At the HSE level, a defect pair of Hf-site Ga and Hf-site Ga (GaHf–GaHf) in ordered Hf$_{0.5}$Zr$_{0.5}$O$_{2}$ (space group Pc) (polar orthorhombic phase, Hf and Zr in alternate (001) planes, charge -1, spin 1/2, about C1 symmetry, nucleus: Hf with 7 O at 2.04 to 2.31 Å, 3.6 Å from the atom with the most spin) (remark: this charge is never the stable one; the isotropic part lacks core polarization) shows a ¹⁷⁷Hf principal hyperfine coupling constant (smallest in magnitude) of -6.14 MHz, a principal component of A(¹⁷⁷Hf) with the second-largest magnitude of -7.87 MHz and a largest-magnitude principal value of the ¹⁷⁷Hf hyperfine tensor of -7.92 MHz.